First-principles data

According to HSE06, a neutral missing nitrogen atom in La2NTe (Cccm) (32-atom cell, from the pure elements) (remark: doubtful: it includes the strain energy of another functional's geometry) has an E_form of 3.27 eV.